Calculations on Sc₆Ru₅Ag (Immm) with DFT (PBEsol) yield a volume per atom of 16.3 Å3/atom.

With r2SCAN+SOC, we obtain for a neutral Sr vacancy in SrAl₃Si (I4mm) (relative to the pure elements, supercell of 45 atoms) (remark: doubtful: it includes the strain energy of another functional's geometry) a defect formation energy of 2.26 eV.

With DFT (PBEsol), we obtain for a (101̄0)-oriented surface of KBaBi (P6₃/mmc) (10.5 Å thick) a surface energy per unit area of 0.74 J/m².

With rMS-RPBEl, we obtain for a neutral Ni vacancy (site 1 of 3) in ScNi7 (P-6m2) (24-atom cell) a DOS within ~0.4 eV of E_F of 1.020 states/eV per atom, a near-E_F spin polarization of -55.00 %, a total magnetic moment per cell of 9.124 μ_B and a largest single-site spin moment (m_max) of 0.614 μ_B.

Calculations on Ga substituting for Si (6-fold site) in Sc3Si5 (P31m) (1 in 15) with r2SCAN-L yield a DOS within ~0.4 eV of E_F of 0.350 states/eV per atom.

Calculations on a (010)-oriented surface of Sc₂Te₃ (scandium(III) telluride) (Immm) (8.7 Å thick) with HISS yield a theoretical electronic band gap of 1.69 eV.

With DFT (PBEsol), we obtain for Ba3Rh2BiO9 (P-3m1) a largest single-site spin moment (m_max) of 0.775 μ_B.

Calculations on Cd substituting for Ag in NaY2AgSe4 (P2/m) (1 in 4) with PET-OMat-S (machine-learned potential) yield a substitution energy E_sub of -0.07 eV.

Calculations on ordered Pt₃Ge₁.₅Si₀.₅ (Amm2) with r2SCAN meta-GGA yield a cell length a of 7.550 Å, a b-axis length of 3.481 Å, a unit-cell parameter c of 12.12 Å, a calculated density of 14.77 g cm⁻³, an average nearest-neighbor distance of 2.523 Å and a minimum distance between any two atoms of 2.489 Å.

Calculations on Sn5Ge7 (P2) with DFT (PBEsol) yield a DOS within ~0.4 eV of E_F of 0.095 states/eV per atom.

Calculations on YWN₃ (Pmc2₁) with DFT (PBEsol) yield a formation enthalpy of -1.09 eV/atom.

With r2SCAN meta-GGA, we obtain for Mn2Fe4CoNi2Pd3 (Pmm2) (remark: doubtful: it relaxed to a cell whose proportions differ from the given one's by over 8%) a theoretical electronic band gap of 0.00 eV.

Calculations on an Au-on-Co substitution in HfCoSi (Pnma) (1 of 8 replaced) with vdW-DF-cx yield a DOS within ~0.4 eV of E_F of 0.665 states/eV per atom.

Calculations on a (110) film of MgLaNiAl (about 8 Å thick (on the ordered crystal's own axes)) with DFT (PBEsol) yield a vacuum work function of 4.02 eV.

With DD-RSH-CAM, we obtain for a neutral In vacancy (next to 1 As, 2 P and 1 Sb) in In8P6AsSb (Amm2) (32-atom cell) (remark: doubtful: the step to a band edge, which was taken from another method's bands, may not hold here) a theoretical energy of the lowest unoccupied state relative to the highest occupied state of 0.000 eV.

With DFT-LDA, we obtain for a (112̄0)-oriented surface of Hf₂ZrNbN₃ (R3m) (7.9 Å thick) a vacuum work function of 3.11 eV.